Simulation summary

* Mo2TaN3 in P-3m1, No. 164: DFT-PBEsol density of electronic states g(E) within roughly 0.2 eV on either side of the Fermi level 0.555 states/eV per atom
* GeSb2S4, freestanding sheet, constrained to the GeSb2Se4 lattice: rev-vdW-DF2 (remark: doubtful) electron work function 6.38 eV